According to DLPNO-CCSD(T)/CBS//B3LYP-D4 plus ωB97M-V/SMD solvation, the Si-Si bond-breaking attack of HF₂⁻(aq) on the Si(OH)₃-SiH₃ cluster model of silicon (no further explicit waters, etchant at 1 mol/L, associative path) (remark: this method missed its lab check; with so few waters the separated reactants lie too high, so the etchant seems too reactive) has a Gibbs free energy of association of the separated reactants into the reactant complex at 25 °C of -6.0 kJ mol⁻¹, a Gibbs energy of activation Δ‡G for TS1 measured from the isolated reactants (formation of the Si-F bond, 25 °C) of 25.6 kJ mol⁻¹, a ΔG(separated reactants → intermediate adduct) at 25 °C of 10.7 kJ mol⁻¹, a ΔG(TS2) vs. separated reactants (Si–Si cleavage, 2 H transfers, 25 °C) of 34.8 kJ mol⁻¹ and a ΔGPC relative to isolated reactants (T = 25 °C) of -106.1 kJ mol⁻¹. At the ωB97M-V/SMD//B3LYP-D4 level, hydrolytic Ge–Ge scission of Ge(GeH₃)(SiH₃)(OH)-GeH₃, a cluster model for SiGe, in water (3 additional explicit water molecules, pure water, direct pathway without an adduct) (remark: this method missed its lab check) shows a Gibbs free energy of association of the separated reactants into the reactant complex at 25 °C of 16.1 kJ mol⁻¹, a Gibbs energy of the transition state relative to the separated reactants (Ge-O forms, Ge-Ge breaks and H transfer, 25 °C) of 144.9 kJ/mol and a ΔGPC relative to isolated reactants (T = 25 °C) of 14.1 kJ mol⁻¹. At the ωB97M-V/C-PCM//B3LYP-D4 level, Si–N bond cleavage by aqueous OH⁻ in the silicon nitride cluster model Si(OH)₃-NH₂ (no further explicit waters, etchant at 1 mol/L, associative path) (remark: this method missed its lab check; with so few waters the separated reactants lie too high, so the etchant seems too reactive) shows a Gibbs free energy of association of the separated reactants into the reactant complex at 25 °C of -63.0 kJ mol⁻¹, a Gibbs energy of activation Δ‡G for TS1 measured from the isolated reactants (formation of the Si-O bond, 25 °C) of 37.3 kJ mol⁻¹, a ΔG(separated reactants → intermediate adduct) at 25 °C of -24.1 kJ mol⁻¹ and a ΔGPC relative to isolated reactants (T = 25 °C) of -94.2 kJ mol⁻¹. At the PBE0-D3(BJ)/SMD//B3LYP-D4 level, the aqueous cleavage of the Si-N bond of Si(NHSiH3)2(OH)-NHSiH3 (a cluster model of silicon nitride) by H3PO4 with H3O⁺ (3 further explicit waters, etchant at 1 mol/L, its parts already together, associative path) (remark: this method missed its lab check) shows a Gibbs free energy of association of the separated reactants into the reactant complex at 25 °C of 3.5 kJ mol⁻¹, a Gibbs energy of activation Δ‡G for TS1 measured from the isolated reactants (formation of the Si-O bond, 25 °C) of 36.7 kJ mol⁻¹, a G(first intermediate, adduct) − G(separated reactants) at 25 °C of 9.5 kJ mol⁻¹, a ΔG of the second intermediate vs. separated reactants (adduct, 25 °C) of -2.9 kJ mol⁻¹, a ΔG of TS2 vs. separated reactants (H transfer, 25 °C) of -2.7 kJ mol⁻¹ and a free energy of adduct intermediate IM3 with respect to the isolated reactants at 25 °C of -11.8 kJ mol⁻¹. At the ωB97M-V/C-PCM//B3LYP-D4 level, hydrolytic cleavage of the silicon–oxygen bond of the SiO₂ model compound Si(OH)F₂-OSiH₃ facilitated by aqueous H₃PO₄ (3 additional explicit water molecules, 1 M etchant, associative mechanism) (remark: this method missed its lab check) shows a Gibbs free energy of association of the separated reactants into the reactant complex at 25 °C of 12.9 kJ mol⁻¹, a Gibbs energy of activation Δ‡G for TS1 measured from the isolated reactants (formation of the Si-O bond, 25 °C) of 41.2 kJ mol⁻¹, a G(first intermediate, adduct) − G(separated reactants) at 25 °C of 46.2 kJ mol⁻¹, a ΔG of TS2 vs. separated reactants (H transfer, 25 °C) of 46.2 kJ mol⁻¹, a ΔG of the second intermediate vs. separated reactants (adduct, 25 °C) of 46.7 kJ mol⁻¹ and a free energy of adduct intermediate IM3 with respect to the isolated reactants at 25 °C of 40.1 kJ mol⁻¹. According to ωB97M-V/C-PCM//B3LYP-D4, Hf–N bond cleavage in Hf(OH)₃-NH₂ (a cluster model of the oxidized hafnium nitride surface) by F⁻ in aqueous solution (3 additional explicit water molecules, 1 M etchant, pathway in which the metal first binds the incoming group) (remark: this method missed its lab check; includes the metal's uptake of water; the metal may hold too few waters) has a Gibbs free energy of association of the separated reactants into the reactant complex at 25 °C of -148.9 kJ mol⁻¹, a Gibbs energy of activation Δ‡G for TS1 measured from the isolated reactants (formation of the Hf-F bond, 25 °C) of -116.2 kJ mol⁻¹, a Gibbs free energy of the intermediate (bond intact, new non-water ligand on the metal) relative to the separated reactants at 25 °C of -190.4 kJ mol⁻¹, a free energy of the second transition state (Hf–N bond breaking) relative to the isolated reactants at 25 °C of -137.2 kJ mol⁻¹ and a ΔGPC relative to isolated reactants (T = 25 °C) of -167.1 kJ mol⁻¹. According to DLPNO-CCSD(T)/CBS//B3LYP-D4 plus ωB97M-V/SMD solvation, the aqueous oxidation of the Si-C bond of Si(OH)3-CH3 (a cluster model of a low-k organosilicate) by H2O2 with F⁻ (stepwise oxidation mechanism, with 3 additional explicit waters, etchant as a preformed complex at 1 M) (remark: this method missed its lab check) has a Gibbs free energy of association of the separated reactants into the reactant complex at 25 °C of 10.3 kJ mol⁻¹, a free energy of TS1 (Si–O formation with H transfer) relative to the isolated reactants at 25 °C of 74.6 kJ mol⁻¹, a ΔG(separated reactants → intermediate adduct) at 25 °C of 62.0 kJ mol⁻¹, a Gibbs energy of the second transition state relative to the separated reactants (C-O forms, Si-C breaks, O-O breaks and H transfer, 25 °C) of 147.3 kJ/mol and a ΔGPC relative to isolated reactants (T = 25 °C) of -329.6 kJ mol⁻¹. According to r2SCAN-D4/SMD//B3LYP-D4, OH⁻-mediated Sn–O bond scission in the SnO₂ model cluster Sn(OH)₃-OSn(OH)₃ in water (4 extra explicit H2O, [etchant] = 1 M, hydrolysis pathway) (remark: this method missed its lab check; includes the metal's uptake of water; the metal may hold too few waters; forms with a further bridge, which can be much lower, were left out) has a Gibbs free energy of association of the separated reactants into the reactant complex at 25 °C of -139.9 kJ mol⁻¹, a Gibbs free energy of activation for Sn–O bond cleavage at 25 °C relative to the separated reactants of -99.4 kJ mol⁻¹ and a ΔGPC relative to isolated reactants (T = 25 °C) of -110.1 kJ mol⁻¹. According to ωB97M-V/SMD//B3LYP-D4, H₃O⁺-mediated In–As bond hydrolysis in In(OH)₂(H₂O)–AsH₂ (InAs cluster model) in aqueous solution (3 extra explicit H2O, [etchant] = 1 M, hydrolysis pathway) (remark: this method missed its lab check; includes the metal's uptake of water; the metal may hold too few waters) has a Gibbs free energy of association of the separated reactants into the reactant complex at 25 °C of -40.6 kJ mol⁻¹, a Gibbs energy of the first transition state relative to the separated reactants (3 H transfers, 25 °C) of 65.1 kJ/mol, a free energy of the intermediate with respect to the isolated reactants at 25 °C (bond unbroken, no new group on the metal center except water) of 7.3 kJ mol⁻¹, a free energy of the second transition state (In–As bond breaking) relative to the isolated reactants at 25 °C of 21.5 kJ mol⁻¹ and a ΔGPC relative to isolated reactants (T = 25 °C) of 13.1 kJ mol⁻¹. At the ωB97M-V/C-PCM//B3LYP-D4 level, HF₂⁻-mediated Si–O bond scission in the SiO₂ model cluster Si(OH)F₂-OSiH₃ in water (3 additional explicit water molecules, 1 M etchant, associative mechanism) (remark: this method missed its lab check) shows a Gibbs free energy of association of the separated reactants into the reactant complex at 25 °C of 14.7 kJ mol⁻¹, a Gibbs energy of activation Δ‡G for TS1 measured from the isolated reactants (formation of the Si-F bond, 25 °C) of 29.8 kJ mol⁻¹, a G(first intermediate, adduct) − G(separated reactants) at 25 °C of -5.1 kJ mol⁻¹, a Gibbs free energy ΔG at 25 °C of the second transition state, in which the Si–F bond forms and hydrogen is transferred, referenced to infinitely separated reactants of 29.3 kJ mol⁻¹, a ΔG of the second intermediate vs. separated reactants (adduct, 25 °C) of 17.4 kJ mol⁻¹ and a free energy of adduct intermediate IM3 with respect to the isolated reactants at 25 °C of -0.7 kJ mol⁻¹. At the LC-ωPBE-D3(BJ)/SMD//B3LYP-D4 level, acid-mediated hydrolysis of the germanium–fluorine bond of the [GeF₄–F]⁻ ion by H₃O⁺ in aqueous medium (3 additional explicit water molecules, 1 M etchant, associative mechanism) (remark: this method missed its lab check) shows a Gibbs free energy of association of the separated reactants into the reactant complex at 25 °C of 31.1 kJ mol⁻¹, a ΔG(separated reactants → intermediate adduct) at 25 °C of 11.4 kJ mol⁻¹, a Gibbs free energy ΔG at 25 °C of the second transition state, involving cleavage of the Ge–F bond and 2 hydrogen transfers, referenced to infinitely separated reactants of 63.0 kJ mol⁻¹ and a ΔGPC relative to isolated reactants (T = 25 °C) of 22.9 kJ mol⁻¹. According to r2SCAN-D4/SMD//B3LYP-D4, Si–N bond cleavage by HF together with H₃O⁺ in the silicon nitride cluster model SiF₃-NHSiH₃ in aqueous solution (explicit solvation by 3 extra waters, 1 molar etchant in preassociated form, associative channel) (remark: this method missed its lab check) has a Gibbs free energy of association of the separated reactants into the reactant complex at 25 °C of 23.5 kJ mol⁻¹, a G(first intermediate, adduct) − G(separated reactants) at 25 °C of 22.5 kJ mol⁻¹ and a ΔG of the second intermediate vs. separated reactants (adduct, 25 °C) of -24.7 kJ mol⁻¹. At the DLPNO-CCSD(T)/CBS//B3LYP-D4 plus ωB97M-V/SMD solvation level, Si-Br cleavage in SiH₂(SiH₃)-Br by F⁻ (halogen-etched Si cluster model, aqueous) (3 additional explicit water molecules, 1 M etchant, associative mechanism) (remark: this method missed its lab check) shows a Gibbs free energy of association of the separated reactants into the reactant complex at 25 °C of 34.4 kJ mol⁻¹, a ΔG(separated reactants → intermediate adduct) at 25 °C of -30.1 kJ mol⁻¹ and a ΔGPC relative to isolated reactants (T = 25 °C) of -47.5 kJ mol⁻¹. According to ωB97M-V/C-PCM//B3LYP-D4, the reaction in which H₂O₂ oxidizes the Si-Si bond of the silicon model cluster SiH₂(OH)-SiH(SiH₃)₂ in water (multistep oxidation in 1 M etchant with 3 extra explicit solvent waters) (remark: this method missed its lab check) has a Gibbs free energy of association of the separated reactants into the reactant complex at 25 °C of 30.1 kJ mol⁻¹, a G(first intermediate, adduct) − G(separated reactants) at 25 °C of 77.0 kJ mol⁻¹, a TS2 free energy vs. free reactants (2 H transfers, 25 °C) of 79.0 kJ mol⁻¹, a ΔG of the second intermediate vs. separated reactants (adduct, 25 °C) of 39.4 kJ mol⁻¹, a Gibbs energy of the third transition state relative to the separated reactants (Si-O forms, Si-Si breaks, O-O breaks and H transfer, 25 °C) of 90.8 kJ/mol and a ΔGPC relative to isolated reactants (T = 25 °C) of -498.7 kJ mol⁻¹. At the ωB97M-V/C-PCM//B3LYP-D4 level, Si–N bond cleavage by F⁻ in the silicon nitride cluster model Si(NH₂)₂F-NHSiH₃ in aqueous solution (6 additional explicit water molecules, 1 M etchant, associative mechanism) (remark: this method missed its lab check) shows a Gibbs free energy of association of the separated reactants into the reactant complex at 25 °C of 20.6 kJ mol⁻¹, a Gibbs energy of activation Δ‡G for TS1 measured from the isolated reactants (formation of the Si-O bond, 25 °C) of 49.2 kJ mol⁻¹, a G(first intermediate, adduct) − G(separated reactants) at 25 °C of 42.1 kJ mol⁻¹, a TS2 free energy vs. free reactants (2 H transfers, 25 °C) of 60.0 kJ mol⁻¹, a ΔG of the second intermediate vs. separated reactants (adduct, 25 °C) of 49.9 kJ mol⁻¹ and a Gibbs free energy change at 25 °C from the isolated reactants to the third transition state (transfer of hydrogen) of 55.0 kJ mol⁻¹. At the r2SCAN-D4/SMD//B3LYP-D4 level, Si–N bond cleavage by aqueous NH₂O⁻ in the silicon nitride cluster model Si(NHSiH₃)₂(OH)-NHSiH₃ (3 additional explicit water molecules, 1 M etchant, associative mechanism) (remark: this method missed its lab check) shows a Gibbs free energy of association of the separated reactants into the reactant complex at 25 °C of -17.3 kJ mol⁻¹, a Gibbs energy of activation Δ‡G for TS1 measured from the isolated reactants (formation of the Si-O bond, 25 °C) of 24.0 kJ mol⁻¹, a G(first intermediate, adduct) − G(separated reactants) at 25 °C of 12.8 kJ mol⁻¹, a ΔG of TS2 vs. separated reactants (H transfer, 25 °C) of 23.1 kJ mol⁻¹, a ΔG of the second intermediate vs. separated reactants (adduct, 25 °C) of 26.2 kJ mol⁻¹ and a free energy at 25 °C of the third activated complex (cleavage of the Si-N bond) with the separated reactants taken as zero of 30.4 kJ mol⁻¹. At the PBE0-D3(BJ)/SMD//B3LYP-D4 level, the aqueous cleavage of the Ge-O bond of Ge(OGeH3)(OH)2-OGeH3 (a cluster model of GeO2) by F⁻ (3 further explicit waters, etchant at 1 mol/L, associative path) (remark: this method missed its lab check) shows a Gibbs free energy of association of the separated reactants into the reactant complex at 25 °C of 15.7 kJ mol⁻¹, a Gibbs energy of activation Δ‡G for TS1 measured from the isolated reactants (formation of the Ge-F bond, 25 °C) of 36.3 kJ mol⁻¹, a ΔG(separated reactants → intermediate adduct) at 25 °C of 21.4 kJ mol⁻¹, a Gibbs free energy ΔG at 25 °C of the second transition state, involving cleavage of the Ge–O bond and 2 hydrogen transfers, referenced to infinitely separated reactants of 69.9 kJ mol⁻¹ and a ΔGPC relative to isolated reactants (T = 25 °C) of 25.4 kJ mol⁻¹. At the ωB97M-V/C-PCM//B3LYP-D4 level, Si–Si bond rupture in aqueous medium with F⁻ as the etching species (silicon represented by the cluster SiH₂(SiH₃)–SiH₃) (1 further explicit water, etchant at 1 mol/L, associative path) (remark: this method missed its lab check; with so few waters the separated reactants lie too high, so the etchant seems too reactive) shows a Gibbs free energy of association of the separated reactants into the reactant complex at 25 °C of 19.9 kJ mol⁻¹, a Gibbs energy of activation Δ‡G for TS1 measured from the isolated reactants (formation of the Si-F bond, 25 °C) of 22.8 kJ mol⁻¹, a G(first intermediate, adduct) − G(separated reactants) at 25 °C of 10.9 kJ mol⁻¹, a G(TS2) − G(separated reactants) for the Si–Si bond-breaking step at 25 °C of 52.3 kJ mol⁻¹, a relative free energy of the bond-cleaved second intermediate bearing a new group on its center (25 °C, sum of isolated reactants set to zero) of 47.6 kJ mol⁻¹ and a ΔG(isolated reactants → IM3) at 25 °C (bond broken and new group on the center in IM3) of 44.1 kJ mol⁻¹. According to DLPNO-CCSD(T)/CBS//B3LYP-D4 plus ωB97M-V/SMD solvation, the aqueous oxidation of the Si-Si bond of Si(OH)3-SiH3 (a cluster model of silicon) by H2O2 with F⁻ (stepwise oxidation mechanism, with 3 additional explicit waters, etchant as a preformed complex at 1 M) (remark: this method missed its lab check) has a Gibbs free energy of association of the separated reactants into the reactant complex at 25 °C of 7.2 kJ mol⁻¹, a ΔG(separated reactants → TS1) for Si-O formation with 2 H transfers at 25 °C of 68.5 kJ mol⁻¹, a ΔG(separated reactants → intermediate adduct) at 25 °C of 55.4 kJ mol⁻¹, a Gibbs free energy of TS2 (Si–O formation, Si–Si and O–O cleavage, H transfer) relative to the separated reactants at 25 °C of 68.9 kJ mol⁻¹ and a ΔGPC relative to isolated reactants (T = 25 °C) of -551.3 kJ mol⁻¹. According to r2SCAN-D4/SMD//B3LYP-D4, the aqueous cleavage of the Si-Si bond of SiH(SiH3)2-SiH3 (a cluster model of silicon) by water (helped by F⁻) (3 further explicit waters, etchant at 1 mol/L, associative path) (remark: this method missed its lab check) has a Gibbs free energy of association of the separated reactants into the reactant complex at 25 °C of 29.2 kJ mol⁻¹, a ΔG(separated reactants → TS1) for Si-O formation with 2 H transfers at 25 °C of 103.4 kJ mol⁻¹, a G(first intermediate, adduct) − G(separated reactants) at 25 °C of 93.8 kJ mol⁻¹, a G(TS2) − G(separated reactants) for the Si–Si bond-breaking step at 25 °C of 122.1 kJ mol⁻¹, a relative free energy of the bond-cleaved second intermediate bearing a new group on its center (25 °C, sum of isolated reactants set to zero) of 105.8 kJ mol⁻¹ and a G(TS3, 3 H transfers) − ΣG(isolated reactants) at 25 °C of 94.5 kJ mol⁻¹. According to ωB97M-V/SMD//B3LYP-D4, H₂PO₄⁻-promoted hydrolytic scission of the Si–N bond of the Si3N4 model cluster Si(NHSiH₃)₂F-NHSiH₃ in water (3 additional explicit water molecules, 1 M etchant, associative mechanism) (remark: this method missed its lab check) has a Gibbs free energy of association of the separated reactants into the reactant complex at 25 °C of 26.4 kJ mol⁻¹, a Gibbs energy of activation Δ‡G for TS1 measured from the isolated reactants (formation of the Si-O bond, 25 °C) of 42.5 kJ mol⁻¹, a G(first intermediate, adduct) − G(separated reactants) at 25 °C of 37.2 kJ mol⁻¹, a ΔG of TS2 vs. separated reactants (H transfer, 25 °C) of 45.0 kJ mol⁻¹, a ΔG of the second intermediate vs. separated reactants (adduct, 25 °C) of 40.2 kJ mol⁻¹ and a Gibbs free energy change at 25 °C from the isolated reactants to the third transition state (transfer of hydrogen) of 47.2 kJ mol⁻¹. According to PBE0-D3(BJ)/SMD//B3LYP-D4, aqueous-phase Ge–H bond breaking by the OH⁻ ion in GeH(GeH₃)₂-H (a molecular model of germanium) (1 further explicit water, etchant at 1 mol/L, direct path with no adduct) (remark: this method missed its lab check; with so few waters the separated reactants lie too high, so the etchant seems too reactive) has a Gibbs free energy of association of the separated reactants into the reactant complex at 25 °C of 25.9 kJ mol⁻¹, a relative Gibbs energy ΔG of the intermediate (bond cleaved, incoming group bound to the central atom, 25 °C, separated reactants as zero) of 89.6 kJ mol⁻¹, a ΔG of TS2 vs. separated reactants (H transfer, 25 °C) of 92.4 kJ mol⁻¹ and a ΔGPC relative to isolated reactants (T = 25 °C) of 23.8 kJ mol⁻¹. According to ωB97M-V/SMD//B3LYP-D4, the aqueous cleavage of the Si-O bond of SiF3-OB(OH)3⁻ (a cluster model of borosilicate glass) by acid hydrolysis with H3O⁺ (3 additional explicit water molecules, 1 M etchant, associative mechanism) (remark: this method missed its lab check) has a Gibbs free energy of association of the separated reactants into the reactant complex at 25 °C of -4.2 kJ mol⁻¹, a Gibbs energy of activation Δ‡G for TS1 measured from the isolated reactants (formation of the Si-O bond, 25 °C) of 12.5 kJ mol⁻¹, a G(first intermediate, adduct) − G(separated reactants) at 25 °C of 8.0 kJ mol⁻¹, a ΔG of TS2 vs. separated reactants (H transfer, 25 °C) of 20.9 kJ mol⁻¹, a ΔG of the second intermediate vs. separated reactants (adduct, 25 °C) of 7.8 kJ mol⁻¹ and a Gibbs free energy change at 25 °C from the isolated reactants to the third transition state (transfer of hydrogen) of 12.4 kJ mol⁻¹. According to ωB97M-V/SMD//B3LYP-D4, HF attack on a B(OH)₂-OB(OH)₂ cluster representing B₂O₃ with B–O bond rupture in aqueous medium (3 additional explicit water molecules, 1 M etchant, associative mechanism) (remark: this method missed its lab check) has a Gibbs free energy of association of the separated reactants into the reactant complex at 25 °C of 19.1 kJ mol⁻¹, a free energy of TS1 (B–F formation with H transfer) relative to the isolated reactants at 25 °C of 49.0 kJ mol⁻¹, a G(first intermediate, adduct) − G(separated reactants) at 25 °C of 20.7 kJ mol⁻¹, a ΔG of the second intermediate vs. separated reactants (adduct, 25 °C) of 30.9 kJ mol⁻¹, a free energy at 25 °C of the third activated complex (cleavage of the B-O bond) with the separated reactants taken as zero of 32.1 kJ mol⁻¹ and a ΔGPC relative to isolated reactants (T = 25 °C) of 12.8 kJ mol⁻¹.